Simulation summary

Crystal  Symmetry  Theory  Calculated bandgap [eV]  lab value
orthorhombic Bi2ZrS5  Cmcm  hybrid DFT (HSE06)  1.8  -
monoclinic Y3Al4Sn2  C2/m  DFT (r2SCAN)  0.0  -
SrBe2F6  C2/c  DFT (r2SCAN)  8.2  -
orthorhombic Ta6Nb5Ir  Immm  DFT (r2SCAN)  0.0  -
Tl2PbSnF6  P1  hybrid DFT (HSE06)  3.8  -
LiNbO3  C2/m  hybrid DFT (HSE06)  5.2  LiNbO3 (R3c): band gap 4.0 eV (approximate)
monoclinic Y6NiSe3S2  C2/m  DFT (r2SCAN)  0.0  -
KBe2H5  C2  hybrid DFT (HSE06)  5.8  -
Pd8Zn3P2  Cmmm  hybrid DFT (HSE06)  0.0  -
monoclinic Zr2Se3  P21/m  hybrid DFT (HSE06)  0.1  -
orthorhombic Cu2AsTeSe2  Cmc21  hybrid DFT (HSE06)  0.0  -
tetragonal Sr8AuAs5  I-4  hybrid DFT (HSE06)  1.5  -
rhombohedral KNpTe2  R-3m  r²SCAN+rVV10  0.7  -
orthorhombic Fe2Sn  Pnma  hybrid DFT (HSE06)  0.0  -
orthorhombic Sn2IF3  C2221  hybrid DFT (HSE06)  3.3  -
KLaAu2Bi2  P-3m1  hybrid DFT (HSE06)  0.0  -
orthorhombic Ca3Au  Cmcm  DFT (r2SCAN)  0.0  -
RbAlH2  Pnma  hybrid DFT (HSE06)  1.8  -
tetragonal Pd4PtAu3  I4/mmm  DFT (r2SCAN)  0.0  -
CsRbNiH6  P3m1  hybrid DFT (HSE06)  4.2  -
monoclinic K2MnPO3F4  P21/c  hybrid DFT (HSE06)  3.7  -
cubic Cs2LiAlBr6  Fm-3m  hybrid DFT (HSE06)  3.6  -
tetragonal Ni2PdGa  P4/mmm  DFT (r2SCAN)  0.0  -
trigonal Li2UAt6  P-31m  r²SCAN+rVV10  0.9  -